Calculated properties

Calculations on P_In near the Al₂O₃/In-terminated InP(001) interface (at 0.4 Å into InP off interface 1, the cation-terminated InP (001) upper face bordering Al₂O₃, with bonds to 3 O and 2 P) with r2SCAN (remark: one site in one model; a metastable level in HSE06; includes a wider rearrangement of the stack; the same calculation in HSE06 missed its lab check) yield an E_t − E_v (+2/+1), InP of 0.92 eV.